Calculated properties

Au2CuNb3Zn6 [Cmmm], under uniaxial strain of -3.6% in the [010] direction, other dimensions fixed by PBEsol => calculated bandgap 0.00 eV
AlGeRu4Zn2 [P4/mmm] by HSE06 => calculated bandgap 0.00 eV
BaBi2OSr3 [Immm] by LDA => calculated bandgap 0.66 eV
As2CaCu4 [R-3m], shear strain of +2.25% between the [0001] and [1-100] directions by HSE06 => calculated bandgap 0.00 eV
Cs2TlVSe4 [I-42m] by GLLB-SC => calculated bandgap 2.78 eV
ordered Ge0.5Si0.5C [P-6m2], under uniaxial strain of -1% in the [11-20] direction by HSE06+D3(BJ) => calculated bandgap 2.12 eV
GaLiMg2S4 [I-42m] by HSE06 => calculated bandgap 4.40 eV
CaInLi2S4 [I-42m], lattice parameters set to CaAg2InS4 values by HSE06 => calculated bandgap 0.00 eV
Al3AsInSb3 [Cm], +3% (001) biaxial strain, out-of-plane dimension fixed by TASK => calculated bandgap 1.26 eV
AsNbSbTa [Imm2] by HSE06 => calculated bandgap 0.00 eV
ordered Sn0.5Ge0.5As [I-42d] by optB86b-vdW => calculated bandgap 0.00 eV
CdMg2Te4Zn [Amm2] by HLE16 => calculated bandgap 2.30 eV
Cl4Cs3Fr [Cmmm] by r2SCAN => calculated bandgap 5.25 eV
GaVO4 [C2/m], on the lattice of AlVO4 by GW (G0W0@HSE06) => calculated bandgap 4.39 eV
CSiTa4 [P2/m] by HISS => calculated bandgap 0.00 eV
ilmenite NiTiO3 [R-3], +1.5% uniaxial strain along [1-100] by r2SCAN0 (remark: not the ground state) => calculated bandgap 5.52 eV
MoNi2Pt [I-4m2] by HSE12s => calculated bandgap 0.00 eV
ZnCdHg3STe4 [Cm] by HISS+SOC => calculated bandgap 0.60 eV
AsGeRu2Y [I4mm] by PBEsol+DMFT => calculated bandgap 0.00 eV
H4PtSr [Immm], lattice parameters set to CaPtH4 values by HSE06 => calculated bandgap 2.04 eV
Ba3BiO [Pm-3m] by PBEsol => calculated bandgap 0.00 eV
NY2 [I41/amd] by OFR2 => calculated bandgap 0.00 eV
Ti4AuCu [P4/mmm] by HISS => calculated bandgap 0.00 eV
CaIn2SnO6 [R3], +1.5% biaxial strain in the (10-10) plane, other dimensions held by HISS => calculated bandgap 4.09 eV